amorphous oxide of In and Zn in the atomic ratio 1:1, O atom (bonded to 2 In and 1 Zn at 1.98 to 2.11 Å), quenched sample no. 7, free of defects
functional: HSE06 on r2SCAN geometries
remark: such values missed their lab check; a learned potential made the glass
¹⁷O quadrupolar coupling constant C_Q: 5.58 MHz